Computed values

Calculations on an N atom (in a molecule with no bond to the surface; bonded to 2 C and Si; one of 2 alike) of intact adsorbed SiH(NMe2)3 on OH-terminated α-cristobalite SiO₂(101) bearing 4.9 single Si–OH groups per square nanometer (surface concentration Γ = 0.61 nm⁻²) with HSE06 ΔSCF on r²SCAN+rVV10 geometries (remark: not checked against measurements) yield a chemical shift ΔEb of the N 1s core level relative to N with 2 C and one Si as bonded neighbours in an isolated HSi(NMe2)3 molecule of 0.00 eV.